Relaxed structures from a DFT study of randomly placed Ni atoms on Cu sites in Cu (Fm-3m); 25.0 per 100 lattice sites

They can include metastable forms, forms that only their symmetry keeps from distorting, and reference structures, such as a clean host or a free molecule. Many lattices were held, and may come from another functional. Learned potentials proposed many of the starting structures, and made any amorphous part.

A periodic cell (156 Cu and 52 Ni atoms), relaxed in PBEsol with the lattice free:
208
Lattice="3.5402 -8.8291 8.8208 3.5389 -7.0621 -10.5833 12.3627 5.2859 -0.0006" pbc="T T T"
Cu 5.32 -7.056 -8.823
Ni 7.071 -5.282 -8.838
Cu 10.601 -5.337 -8.825
Cu 12.368 -3.558 -8.823
Cu 15.902 -3.552 -8.825
Cu 8.82 -3.541 -8.827
Cu 14.124 -1.763 -8.822
Cu 5.314 -8.834 -7.054
Cu 7.072 -7.049 -7.055
Cu 5.323 -5.294 -7.053
Cu 12.355 -5.336 -7.054
Cu 15.915 -5.337 -7.062
Cu 10.597 -3.556 -7.054
Cu 14.135 -3.558 -7.052
Cu 12.366 -1.771 -7.062
Cu 14.129 0.006 -7.058
Cu 8.846 -8.812 -7.048
Cu 3.544 -7.059 -7.046
Ni 10.597 -7.068 -7.032
Cu 8.827 -5.313 -7.038
Cu 7.065 -3.539 -7.038
Cu 5.306 -10.614 -5.276
Cu 8.842 -10.571 -5.28
Cu 7.072 -8.815 -5.268
Ni 10.584 -8.812 -5.273
Cu 5.319 -7.051 -5.257
Cu 8.832 -7.056 -5.262
Cu 12.351 -7.062 -5.277
Ni 15.921 -7.082 -5.291
Cu 3.552 -5.29 -5.267
Ni 7.057 -5.321 -5.252
Ni 10.603 -5.303 -5.279
Cu 14.145 -5.328 -5.277
Cu 8.832 -3.556 -5.27
Cu 12.358 -3.57 -5.273
Cu 5.315 -3.542 -5.28
Cu 15.911 -3.549 -5.28
Ni 7.061 -1.774 -5.3
Cu 10.603 -1.791 -5.278
Cu 14.132 -1.781 -5.281
Cu 12.362 -0.009 -5.284
Cu 8.845 -12.356 -3.525
Cu 7.078 -10.592 -3.514
Cu 10.586 -10.575 -3.517
Cu 14.145 -10.572 -3.514
Cu 5.318 -8.819 -3.489
Ni 8.823 -8.822 -3.509
Cu 12.372 -8.818 -3.514
Cu 15.91 -8.808 -3.519
Cu 3.548 -7.068 -3.491
Ni 7.065 -7.06 -3.493
Cu 10.599 -7.056 -3.511
Cu 14.143 -7.059 -3.512
Ni 17.656 -7.069 -3.519
Ni 5.327 -5.306 -3.491
Cu 8.836 -5.304 -3.504
Ni 12.34 -5.298 -3.523
Cu 15.914 -5.315 -3.501
Ni 3.563 -3.557 -3.515
Ni 10.611 -3.568 -3.513
Cu 7.06 -3.548 -3.515
Cu 14.14 -3.547 -3.506
Cu 5.304 -1.785 -3.526
Cu 8.843 -1.79 -3.515
Cu 12.358 -1.792 -3.501
Cu 7.078 -0.021 -3.534
Cu 10.591 -0.014 -3.508
Cu 14.14 -0.019 -3.516
Cu 12.352 1.758 -3.529
Cu 8.856 -14.117 -1.76
Cu 14.144 -12.368 -1.763
Cu 7.083 -12.337 -1.758
Ni 10.594 -12.349 -1.758
Cu 5.313 -10.585 -1.757
Ni 8.831 -10.569 -1.763
Cu 12.373 -10.587 -1.758
Cu 15.912 -10.581 -1.76
Ni 7.111 -8.827 -1.755
Cu 10.581 -8.823 -1.75
Cu 17.673 -8.811 -1.762
Ni 5.341 -7.08 -1.764
Cu 8.834 -7.054 -1.754
Cu 12.369 -7.041 -1.752
Cu 3.548 -5.314 -1.758
Ni 7.043 -5.314 -1.764
Cu 14.136 -5.296 -1.752
Cu 1.786 -3.551 -1.765
Ni 5.293 -3.554 -1.762
Cu 8.851 -3.558 -1.757
Cu 12.36 -3.547 -1.756
Cu 3.548 -1.794 -1.768
Cu 7.064 -1.78 -1.756
Ni 10.583 -1.798 -1.758
Cu 5.3 -0.014 -1.758
Ni 8.841 -0.025 -1.761
Cu 12.364 -0.033 -1.759
Ni 10.588 1.747 -1.766
Cu 12.357 3.518 -1.778
Ni 14.16 -8.805 -1.745
Ni 15.911 -7.081 -1.749
Ni 10.634 -5.283 -1.749
Ni 15.89 -3.521 -1.744
Ni 14.142 -1.79 -1.737
Cu 7.083 -14.116 0.004
Cu 8.849 -12.341 -0.004
Ni 7.1 -10.571 0.003
Cu 10.589 -10.591 -0.008
Cu 14.152 -10.583 -0.007
Cu 5.33 -8.829 -0.018
Ni 8.814 -8.843 -0.001
Cu 12.379 -8.823 -0.009
Ni 15.903 -8.808 -0.01
Cu 3.537 -7.081 -0.016
Ni 7.079 -7.078 -0.027
Cu 10.604 -7.047 0.005
Cu 14.143 -7.044 0.003
Cu 17.675 -7.044 0.006
Cu 5.314 -5.322 -0.018
Cu 8.833 -5.299 -0.013
Ni 12.362 -5.27 0.024
Cu 15.904 -5.285 -0.006
Ni 10.617 -3.555 0.003
Ni 14.131 -3.554 -0.003
Ni 3.552 -3.549 -0.017
Cu 7.055 -3.547 -0.018
Cu 1.775 -1.781 -0.014
Ni 5.301 -1.789 -0.023
Cu 8.843 -1.776 -0.005
Cu 12.37 -1.791 -0.009
Cu 3.536 -0.009 -0.008
Ni 7.07 -0.028 -0.017
Cu 10.591 -0.023 -0.009
Ni 14.137 -0.023 -0.011
Cu 8.828 1.721 -0.01
Cu 12.363 1.729 -0.017
Cu 5.29 1.759 -0.003
Cu 10.594 3.507 -0.011
Cu 8.83 -7.063 1.749
Cu 3.534 -5.312 1.746
Ni 10.613 -5.273 1.747
Cu 1.777 -3.556 1.735
Ni 12.366 -3.552 1.738
Cu 5.299 -3.538 1.747
Cu 8.839 -3.536 1.749
Cu 3.546 -1.784 1.74
Cu 7.054 -1.757 1.744
Cu 14.13 -1.788 1.748
Ni 12.39 -0.025 1.738
Cu 7.086 -12.332 1.758
Ni 5.321 -10.584 1.759
Ni 8.849 -10.587 1.761
Cu 12.368 -10.607 1.77
Cu 7.084 -8.834 1.758
Cu 10.592 -8.841 1.752
Cu 14.151 -8.826 1.76
Cu 5.318 -7.074 1.759
Cu 12.37 -7.039 1.751
Cu 15.906 -7.038 1.763
Cu 7.067 -5.321 1.757
Ni 14.131 -5.273 1.751
Cu 15.904 -3.549 1.756
Cu 10.613 -1.769 1.756
Cu 5.299 -0.007 1.751
Ni 8.797 -0.021 1.769
Cu 10.597 1.718 1.759
Cu 5.312 -12.341 3.532
Cu 7.086 -10.608 3.53
Cu 5.303 -8.832 3.52
Cu 8.844 -8.839 3.523
Cu 12.369 -8.842 3.518
Ni 3.549 -7.072 3.532
Ni 7.07 -7.072 3.538
Cu 10.608 -7.052 3.511
Cu 14.142 -7.044 3.511
Cu 5.297 -5.319 3.529
Cu 8.836 -5.299 3.512
Cu 12.368 -5.285 3.505
Ni 15.905 -5.292 3.51
Cu 3.537 -3.535 3.53
Cu 7.059 -3.523 3.528
Cu 10.609 -3.524 3.51
Cu 14.138 -3.533 3.512
Ni 12.369 -1.77 3.498
Cu 8.806 -1.748 3.529
Cu 10.617 -0.023 3.512
Cu 14.129 -0.037 3.515
Cu 5.308 -10.604 5.286
Cu 7.068 -8.821 5.286
Ni 5.291 -7.081 5.264
Cu 8.838 -7.069 5.284
Cu 12.38 -7.076 5.301
Cu 3.539 -5.306 5.292
Cu 7.055 -5.311 5.279
Cu 10.597 -5.291 5.296
Cu 14.147 -5.298 5.285
Cu 8.819 -3.511 5.295
Cu 12.368 -3.521 5.283
Ni 15.911 -3.535 5.258
Cu 10.617 -1.752 5.276
Cu 14.129 -1.766 5.277
Cu 5.294 -8.824 7.031
Cu 3.534 -7.054 7.043
Cu 14.15 -3.531 7.038
Cu 7.058 -7.056 7.052
Cu 10.609 -7.091 7.06
Cu 8.818 -5.292 7.065
Cu 12.376 -5.304 7.054
Cu 3.543 -8.827 8.82

A periodic cell (156 Cu and 52 Ni atoms), relaxed in PBEsol with the lattice free:
208
Lattice="3.532 -7.0621 -10.5998 -10.5824 3.5338 -7.0639 7.0567 10.5958 -3.5374" pbc="T T T"
Ni -1.728 3.533 -19.398
Cu 0.003 5.304 -19.437
Ni -5.269 -1.78 -17.68
Cu -3.511 -0.005 -17.668
Ni -1.724 1.778 -17.687
Cu -3.5 3.534 -17.678
Ni -0.01 3.548 -17.672
Ni -1.743 5.296 -17.667
Cu 1.774 5.299 -17.672
Cu 0.004 7.057 -17.671
Cu -5.273 -3.521 -15.918
Cu -7.047 -1.774 -15.927
Ni -3.523 -1.79 -15.917
Cu -5.27 -0.023 -15.916
Cu -1.761 0.001 -15.911
Cu -3.499 1.774 -15.91
Cu -0.01 1.775 -15.915
Cu 3.517 1.782 -15.909
Cu -1.756 3.531 -15.907
Ni 5.292 3.536 -15.928
Ni 1.738 3.558 -15.935
Cu -3.513 5.301 -15.909
Ni -0.009 5.28 -15.935
Ni 3.543 5.294 -15.935
Cu 1.766 7.045 -15.916
Cu -1.754 7.063 -15.911
Cu 0.001 8.836 -15.897
Cu -1.761 10.602 -15.872
Cu 3.517 3.547 -14.163
Cu 7.063 3.531 -14.165
Cu 1.762 5.289 -14.165
Cu 5.287 5.294 -14.177
Cu 3.535 7.05 -14.16
Ni -3.516 -3.539 -14.128
Ni -0.015 -3.505 -14.127
Cu -5.269 -1.776 -14.142
Cu -1.768 -1.777 -14.145
Cu 1.738 -1.764 -14.134
Cu -7.054 -0.003 -14.144
Cu -3.513 0.005 -14.144
Cu -0.011 -0.002 -14.137
Cu 3.525 -0.005 -14.134
Cu -5.276 1.771 -14.133
Ni -1.771 1.781 -14.132
Cu 1.756 1.782 -14.14
Cu 5.296 1.787 -14.148
Ni -3.506 3.514 -14.122
Cu 0.008 3.539 -14.144
Cu -5.275 5.293 -14.128
Cu -1.757 5.292 -14.141
Cu -3.51 7.077 -14.129
Cu -0.006 7.063 -14.139
Ni -1.744 8.828 -14.108
Cu 1.757 8.833 -14.125
Cu 0.002 -5.312 -12.391
Ni -1.762 -3.535 -12.403
Cu 1.752 -3.529 -12.384
Cu -3.523 -1.78 -12.375
Ni -0.012 -1.776 -12.384
Cu 3.542 -1.771 -12.38
Cu -5.274 0.013 -12.366
Cu -1.762 0.013 -12.377
Ni 1.744 -0.015 -12.381
Cu 5.301 0.007 -12.385
Ni -3.499 1.777 -12.378
Cu 0.001 1.772 -12.376
Cu 3.511 1.78 -12.377
Cu 7.084 1.77 -12.356
Cu -5.277 3.531 -12.37
Cu -1.763 3.522 -12.369
Cu 5.304 3.548 -12.361
Cu 8.826 3.527 -12.372
Ni 1.762 3.551 -12.366
Cu -3.516 5.305 -12.36
Cu 0.011 5.307 -12.354
Cu 3.524 5.298 -12.367
Cu 7.056 5.297 -12.367
Cu 5.29 7.045 -12.365
Cu -5.291 7.06 -12.352
Cu 1.753 7.076 -12.363
Cu -3.53 8.835 -12.361
Cu -1.757 10.602 -12.355
Cu -7.066 1.77 -12.344
Cu -1.753 7.082 -12.344
Ni -0.012 8.832 -12.345
Cu 1.77 -5.315 -10.617
Cu -0.004 -3.538 -10.621
Cu 3.541 -3.545 -10.618
Cu -1.757 -1.777 -10.622
Cu 1.752 -1.771 -10.621
Cu 5.303 -1.773 -10.615
Cu -7.067 0.003 -10.577
Cu -3.513 0.013 -10.601
Cu -0.009 -0.001 -10.618
Cu 3.521 0 -10.621
Ni -8.831 1.787 -10.564
Cu -5.28 1.771 -10.599
Ni -1.772 1.756 -10.598
Cu 1.76 1.77 -10.622
Cu 5.298 1.775 -10.607
Cu -7.051 3.546 -10.587
Cu -3.514 3.525 -10.597
Cu -0.006 3.53 -10.602
Ni 7.067 3.534 -10.602
Cu 3.522 3.558 -10.597
Cu -5.294 5.303 -10.589
Cu -1.762 5.33 -10.589
Cu 1.76 5.317 -10.581
Ni 5.295 5.294 -10.581
Cu 8.823 5.303 -10.616
Ni -3.537 7.087 -10.581
Ni 0.014 7.09 -10.576
Cu 3.535 7.062 -10.587
Cu 7.058 7.058 -10.606
Cu -5.275 8.849 -10.589
Cu -1.763 8.83 -10.578
Cu 1.759 8.823 -10.588
Cu -3.539 10.604 -10.603
Ni 0.004 10.581 -10.59
Cu -1.761 12.368 -10.609
Ni 1.764 -3.54 -8.853
Ni -1.758 0.01 -8.851
Cu 0 12.369 -8.854
Cu -3.512 -1.76 -8.838
Cu -0.003 -1.769 -8.842
Cu 3.524 -1.779 -8.845
Cu -5.309 -0.005 -8.807
Cu 1.764 0.008 -8.833
Cu 5.308 -0.004 -8.836
Cu -7.049 1.773 -8.81
Cu -3.531 1.76 -8.82
Cu -0.001 1.763 -8.834
Cu 3.524 1.765 -8.832
Cu -8.81 3.534 -8.818
Cu -5.298 3.543 -8.803
Cu -1.764 3.529 -8.833
Cu 1.775 3.535 -8.822
Cu 5.296 3.548 -8.844
Ni -7.055 5.3 -8.795
Cu -3.536 5.312 -8.822
Cu 0.003 5.32 -8.828
Ni 3.537 5.333 -8.828
Cu 7.07 5.294 -8.833
Cu -5.286 7.062 -8.819
Cu -1.783 7.09 -8.824
Ni 1.774 7.074 -8.827
Cu 5.299 7.071 -8.824
Cu -7.041 8.833 -8.827
Ni -3.555 8.839 -8.809
Ni 0.016 8.821 -8.842
Cu 3.539 8.831 -8.807
Cu -1.767 10.581 -8.836
Cu 1.757 10.593 -8.839
Cu -1.757 -1.753 -7.07
Cu 1.759 -1.78 -7.072
Cu -3.524 0.006 -7.063
Cu 0.002 0.009 -7.068
Cu 3.522 0.006 -7.06
Ni -5.321 1.76 -7.06
Cu -1.766 1.759 -7.059
Cu -3.548 3.529 -7.051
Cu 0.011 3.526 -7.056
Cu 3.533 3.532 -7.068
Ni -7.036 3.568 -7.065
Cu -1.779 5.302 -7.055
Cu 1.786 5.323 -7.077
Cu 5.286 5.313 -7.064
Ni -3.559 7.059 -7.063
Cu 0.003 7.077 -7.074
Ni 3.548 7.07 -7.076
Cu -1.784 8.838 -7.076
Cu 1.77 8.828 -7.072
Cu -0.004 10.592 -7.069
Cu 1.767 12.36 -7.066
Ni 1.776 1.764 -7.05
Ni -5.292 5.304 -7.048
Cu 7.07 7.071 -7.047
Ni 5.295 8.834 -7.035
Ni 3.535 10.579 -7.045
Cu 0.001 -1.759 -5.269
Cu -1.762 -0.012 -5.266
Cu 1.763 0.001 -5.283
Cu -3.542 1.757 -5.279
Cu 0.006 1.755 -5.28
Ni 3.525 1.764 -5.311
Cu -5.301 3.535 -5.303
Cu -1.784 3.54 -5.282
Cu 1.783 3.531 -5.298
Ni -3.55 5.299 -5.316
Cu 0.014 5.3 -5.287
Cu 3.541 5.32 -5.292
Cu -1.792 7.059 -5.314
Cu 1.778 7.062 -5.293
Ni 5.3 7.092 -5.326
Cu 3.536 8.832 -5.317
Ni 7.043 8.847 -5.315
Ni 5.32 10.576 -5.324
Ni -0.001 -0.029 -3.507
Cu -1.772 1.758 -3.525
Cu 1.778 1.758 -3.52
Cu 0.022 3.533 -3.519
Cu 3.524 3.52 -3.521
Ni 1.781 5.283 -3.514
Cu 3.554 7.067 -3.527
Cu 5.308 8.831 -3.547
Cu 0.009 1.751 -1.769
Ni 1.787 3.506 -1.757
Ni 0.003 -0.006 -0.024

A periodic cell (156 Cu and 52 Ni atoms), relaxed in PBEsol with the lattice free:
208
Lattice="0.0036 7.0629 10.6064 -0.0031 -10.5945 7.071 14.1049 0.005 0.0014" pbc="T T T"
Cu 0.01 -1.756 1.779
Cu 3.532 -1.759 1.777
Cu 7.045 -1.757 1.775
Ni 10.559 -1.76 1.784
Cu 1.771 -0.001 1.772
Ni 5.295 0.014 1.775
Cu 8.81 -0.006 1.766
Cu 12.336 -0.001 1.768
Cu 0.005 -3.522 3.546
Cu 7.049 -3.542 3.545
Cu 10.57 -3.522 3.529
Ni 8.799 -1.753 3.526
Cu 5.296 -1.748 3.535
Cu 12.351 -1.747 3.543
Cu 3.522 0.009 3.537
Ni 7.051 -0.005 3.519
Cu 10.569 -0.004 3.533
Cu 1.757 1.759 3.532
Cu 5.295 1.754 3.525
Cu 8.81 1.771 3.523
Cu 12.352 1.764 3.538
Ni 5.318 -5.34 3.566
Cu 3.534 -3.531 3.552
Ni 1.75 -1.74 3.565
Ni 0.021 -0.016 3.554
Cu 1.772 -7.065 5.299
Cu 8.804 -7.066 5.306
Cu 12.331 -7.058 5.301
Ni 5.323 -7.043 5.302
Cu 3.546 -5.32 5.302
Ni 7.048 -5.326 5.313
Cu 10.571 -5.288 5.302
Cu 14.096 -5.302 5.295
Cu 1.758 -3.518 5.304
Cu 5.309 -3.545 5.303
Cu 8.792 -3.538 5.303
Cu 12.351 -3.52 5.293
Cu 7.057 -1.753 5.311
Cu 10.561 -1.764 5.295
Ni 0.02 -1.725 5.306
Cu 3.519 -1.739 5.312
Ni 1.74 -0.002 5.311
Cu 5.305 0.008 5.32
Cu 8.799 -0.001 5.296
Cu 12.354 0.007 5.314
Cu 3.511 1.746 5.324
Cu 0.003 1.761 5.308
Cu 7.057 1.756 5.304
Cu 10.583 1.769 5.322
Cu 1.76 3.518 5.31
Cu 5.299 3.53 5.307
Cu 8.83 3.538 5.322
Cu 12.326 3.538 5.313
Cu 1.784 -8.824 7.075
Cu 5.3 -8.82 7.059
Ni 8.794 -8.831 7.067
Ni 12.332 -8.833 7.066
Ni 3.546 -7.077 7.071
Ni 7.08 -7.062 7.062
Cu 10.559 -7.066 7.07
Cu 14.093 -7.072 7.075
Cu 1.775 -5.311 7.069
Cu 5.305 -5.311 7.067
Ni 8.777 -5.301 7.057
Cu 12.332 -5.282 7.083
Ni 7.052 -3.552 7.062
Cu 3.54 -3.528 7.072
Cu 10.566 -3.525 7.079
Cu 14.097 -3.518 7.075
Cu 5.303 -1.755 7.074
Cu 8.803 -1.762 7.076
Cu 12.344 -1.76 7.073
Cu 1.754 -1.743 7.07
Ni 0.007 0.018 7.059
Ni 3.499 0.014 7.073
Ni 7.066 0.021 7.09
Cu 10.579 -0.005 7.081
Ni 1.756 1.733 7.081
Cu 5.301 1.755 7.093
Cu 8.815 1.769 7.084
Ni 12.334 1.772 7.076
Cu 0.002 3.518 7.08
Cu 3.526 3.513 7.091
Cu 7.054 3.528 7.099
Ni 10.585 3.552 7.078
Ni 3.547 -8.833 8.822
Cu 7.058 -8.83 8.825
Cu 10.559 -8.819 8.821
Cu 14.095 -8.836 8.845
Cu 1.774 -7.073 8.84
Cu 5.297 -7.073 8.82
Ni 8.798 -7.059 8.796
Cu 12.338 -7.07 8.838
Cu 3.545 -5.295 8.827
Cu 7.062 -5.298 8.823
Cu 10.553 -5.294 8.825
Cu 14.09 -5.291 8.849
Cu 1.762 -3.525 8.838
Ni 5.317 -3.525 8.817
Cu 8.808 -3.522 8.829
Ni 12.316 -3.508 8.843
Cu 7.06 -1.766 8.836
Cu 3.527 -1.746 8.825
Cu 14.1 -1.737 8.84
Ni 1.745 0.008 8.82
Cu 5.308 0.006 8.836
Cu 8.814 -0.006 8.847
Cu 12.341 0.006 8.832
Cu 0 1.751 8.828
Cu 3.511 1.757 8.829
Cu 10.577 1.778 8.841
Ni 1.749 3.521 8.824
Ni 5.328 3.514 8.844
Cu 8.816 3.534 8.84
Cu 12.33 3.545 8.827
Ni 0.013 5.28 8.832
Cu 3.544 5.279 8.838
Ni 7.055 5.32 8.841
Ni 10.559 5.309 8.827
Ni 10.569 -1.772 8.85
Ni 7.068 1.745 8.859
Cu 3.534 -7.08 10.599
Cu 7.067 -7.061 10.598
Cu 10.559 -7.056 10.601
Ni 14.097 -7.057 10.611
Cu 1.758 -5.304 10.606
Cu 5.302 -5.283 10.594
Cu 8.821 -5.293 10.612
Cu 12.32 -5.29 10.606
Cu 3.541 -3.517 10.592
Cu 7.071 -3.518 10.61
Cu 10.565 -3.512 10.613
Cu 14.087 -3.513 10.6
Cu 5.307 -1.755 10.596
Ni 8.823 -1.757 10.618
Cu 1.757 -1.734 10.607
Cu 12.326 -1.744 10.609
Ni 0.016 0.006 10.607
Cu 3.515 0.006 10.605
Ni 7.097 0.002 10.606
Cu 10.556 -0.004 10.611
Cu 1.755 1.753 10.607
Cu 5.312 1.754 10.592
Ni 8.794 1.751 10.607
Cu 12.347 1.76 10.609
Cu 0.006 3.535 10.595
Cu 3.534 3.515 10.589
Cu 7.061 3.529 10.591
Cu 10.565 3.541 10.609
Cu 1.768 5.286 10.59
Cu 5.305 5.296 10.598
Cu 8.818 5.309 10.59
Cu 12.328 5.296 10.6
Cu 10.567 7.064 10.602
Cu 3.532 -5.3 12.377
Cu 7.067 -5.284 12.38
Ni 10.557 -5.29 12.388
Cu 14.094 -5.297 12.368
Cu 1.766 -3.524 12.372
Cu 5.297 -3.52 12.382
Ni 8.835 -3.51 12.37
Cu 12.311 -3.514 12.377
Cu 7.074 -1.753 12.377
Cu 0.002 -1.74 12.376
Cu 3.527 -1.736 12.385
Ni 10.526 -1.749 12.379
Ni 1.756 0.008 12.397
Cu 5.317 0.004 12.377
Ni 8.797 -0.011 12.366
Cu 12.335 0.004 12.378
Cu 3.539 1.746 12.396
Cu 7.062 1.749 12.378
Cu 10.558 1.76 12.371
Cu 14.104 1.758 12.385
Cu 1.775 3.54 12.391
Cu 5.293 3.507 12.389
Cu 8.812 3.542 12.372
Cu 12.333 3.537 12.385
Cu 12.324 -5.29 14.149
Cu 10.553 -3.516 14.139
Cu 14.102 -3.531 14.145
Ni 8.811 -1.755 14.128
Cu 12.326 -1.752 14.132
Cu 1.77 -1.737 14.14
Ni 3.558 0.014 14.145
Cu 10.56 -0.002 14.128
Ni 14.095 0.015 14.142
Cu 1.77 1.744 14.143
Cu 8.801 1.753 14.144
Ni 12.346 1.756 14.142
Cu 1.759 -5.306 14.152
Cu 5.305 -5.3 14.167
Cu 8.82 -5.284 14.152
Cu 3.544 -3.524 14.154
Cu 7.075 -3.521 14.152
Cu 5.308 -1.745 14.159
Ni 7.076 0.001 14.152
Cu 1.768 -3.532 15.906
Ni 5.306 -3.537 15.904
Ni 8.815 -3.521 15.911
Cu 12.333 -3.537 15.912
Cu 7.065 -1.757 15.907
Cu 10.559 -1.767 15.916
Cu 14.094 -1.752 15.903
Cu 3.557 -1.742 15.904
Cu 3.555 -3.526 17.672
Cu 7.051 -3.528 17.662
Cu 14.102 -3.529 17.663
